r2SCAN gives a Cr_{Ta} center in rock salt tantalum carbide (1 in 16) (remark: doubtful) a total spin magnetic moment of the cell of 2.143 Bohr magnetons.

PBEsol+SOC predicts that a Mn_{W} center in cubic tungsten(VI) oxide in Pm3̄m (1 in 8) has a total spin magnetic moment of the cell of 4.975 Bohr magnetons, a largest local spin magnetic moment μ_spin of 2.405 Bohr magnetons and a maximum on-site orbital magnetic moment (absolute value) of 0.047 Bohr magnetons.

PBEsol predicts that a Cd_{Li} center in triclinic AsFeHLiO₅ in P1̄ (1 in 4) (remark: not the ground state) has a total spin magnetic moment of the cell of 19 Bohr magnetons and a largest local spin magnetic moment μ_spin of 3.853 Bohr magnetons.

AM05 gives a Bi_{Ti} center in tetragonal Hf₂O₈SiTi in I4̄m2 (1 in 4) a total spin magnetic moment of the cell of 0.999 Bohr magnetons and a largest local spin magnetic moment μ_spin of 0.269 Bohr magnetons.